Computed values

SevenNet-l3i5 (machine-learned potential) gives Pb2AlNbO6 (Fm-3m) a bulk modulus K of 169 GPa.
SevenNet-0 (machine-learned potential) predicts that BaMg5Ga2 (Immm) has a bulk modulus K of 32 GPa.